[PBE] ordered Ga0.5Al0.5Sb (P-4m2, No. 115): cell length a = 4.404 Å, lattice constant c = 6.215 Å, ρ = 4.687 g/cc, average nearest-neighbor distance = 2.695 Å, min. Ga–1NN distance = 2.694 Å, distance from gallium to the furthest atom in its first coordination sphere = 2.694 Å
[r²SCAN] HfO6Zr2 (P-3m1, No. 164): calculated band-gap energy = 3.94 eV